First-principles data

Pt3Sn2(001) in Pnma, #62, 8.8 Å film
functional: HSE06
remark: doubtful
average DOS within approximately ±0.2 eV of the Fermi level: 0.432 states/eV per atom

BaInPd in P-62m, #189
functional: r²SCAN+D3(BJ)
average DOS within approximately ±0.2 eV of the Fermi level: 0.613 states/eV per atom

HfIr2Zn in Fm-3m, (110) surface, 4.4 Å film
functional: vdW-DF3-opt2
remark: doubtful
average DOS within approximately ±0.2 eV of the Fermi level: 0.546 states/eV per atom

Ru5Si4Ti in P4/mmm, #123
functional: r²SCAN+D3(BJ)-ATM
average DOS within approximately ±0.2 eV of the Fermi level: 0.216 states/eV per atom

C2GaGeTa4 in P-6m2, #187
functional: r2SCAN
average DOS within approximately ±0.2 eV of the Fermi level: 0.353 states/eV per atom

ScPd5Ag2 in I4/mmm, (100) surface, 8.0 Å film
functional: WC
average DOS within approximately ±0.2 eV of the Fermi level: 0.515 states/eV per atom

HfV3C4 in R-3m, (11-20) surface, 6.0 Å film
functional: r²SCAN+SOC
average DOS within approximately ±0.2 eV of the Fermi level: 0.503 states/eV per atom

CuPd8(110) in I4/mmm, #139, 11.5 Å film
functional: LDA
average DOS within approximately ±0.2 eV of the Fermi level: 1.716 states/eV per atom

Ta8Ni in I4/mmm, (110) surface, 6.7 Å film
functional: HSE06
average DOS within approximately ±0.2 eV of the Fermi level: 0.985 states/eV per atom

C2Hf2NZr(11-20) in P3m1, #156, 6.5 Å film
functional: HSE06
average DOS within approximately ±0.2 eV of the Fermi level: 0.401 states/eV per atom

MgAuIn, (110) film, about 9 Å thick, with Cu for the outermost Au
functional: PBEsol
average DOS within approximately ±0.2 eV of the Fermi level: 0.375 states/eV per atom

Hf4TaN4 in I4/m, (101) surface, 11.4 Å film
functional: r²SCAN+SOC
average DOS within approximately ±0.2 eV of the Fermi level: 0.462 states/eV per atom

Al4CoNiRu2(100) in I4/mmm, #139, 6.2 Å film
functional: r2SCAN
average DOS within approximately ±0.2 eV of the Fermi level: 0.644 states/eV per atom

Co3Cu2(10-11) in R-3m, #166, 6.4 Å film
functional: r²SCAN+rVV10
average DOS within approximately ±0.2 eV of the Fermi level: 0.634 states/eV per atom
spin polarization ratio near the Fermi energy: -53.66 %
maximum local spin moment: 2.046 Bohr magnetons

Ga2AsSb in P21, (100) surface, 11.4 Å film
functional: PBEsol
average DOS within approximately ±0.2 eV of the Fermi level: 0.259 states/eV per atom

RuTi4(10-10) in R-3m, #166, 8.9 Å film
functional: PBEsol
average DOS within approximately ±0.2 eV of the Fermi level: 1.274 states/eV per atom

Cr2W3 in P4/mmm, #123
functional: HSE06
average DOS within approximately ±0.2 eV of the Fermi level: 0.319 states/eV per atom

Al2CaMgPt2(10-10) in P-3m1, #164, 7.6 Å film
functional: LDA
average DOS within approximately ±0.2 eV of the Fermi level: 0.446 states/eV per atom

GeNiSiTi in Pmn21, #31
functional: r2SCAN
average DOS within approximately ±0.2 eV of the Fermi level: 0.280 states/eV per atom

Ag3SiTe4(110) in Pmn21, #31, 11.3 Å film
functional: PBEsol
average DOS within approximately ±0.2 eV of the Fermi level: 0.486 states/eV per atom

RuIr2Si2 in P-3m1, (11-20) surface, 11.9 Å film
functional: OFR2
average DOS within approximately ±0.2 eV of the Fermi level: 0.705 states/eV per atom

B2Co2La(100) in I4/mmm, #139, 7.1 Å film
functional: r2SCAN
average DOS within approximately ±0.2 eV of the Fermi level: 0.738 states/eV per atom

SrAu2AgGe, (010) film, about 9 Å thick ({100} on the underlying tetragonal axes), with Si for the outermost Ge
functional: SOGGA
average DOS within approximately ±0.2 eV of the Fermi level: 0.422 states/eV per atom

fluorite-type AuIn2(311), 5.9 Å film
functional: HSE06
average DOS within approximately ±0.2 eV of the Fermi level: 0.473 states/eV per atom